cubic perovskite CaSnO3
functional: HSE06
remark: doubtful: two programs disagree under PBEsol
computed energy band gap: 3.55 eV
measured: CaSnO3 (orthorhombic perovskite): band gap 4.4 eV

Ti2Ru3Al (P4/mmm), +3.6% biaxial strain in the (001) plane
functional: PBEsol
average DOS within approximately ±0.2 eV of the Fermi level: 0.481 states/eV per atom
E(ε) − E(0): 47.84 meV atom⁻¹
⟨σ_∥⟩ (tension positive): 14.60 GPa

CaNbSbO6 (Cm)
functional: r2SCAN
density: 4.678 g/cm3
⟨d_NN⟩: 1.939 Å
unit-cell edge length a: 10.05 Å
b: 3.851 Å
cell length c: 7.236 Å
β (conventional cell): 117.2 deg

KGaGeSeS3 (P1)
functional: r2SCAN+D3(BJ)-ATM
hole effective mass (harmonic mean over directions): 1.126 m₀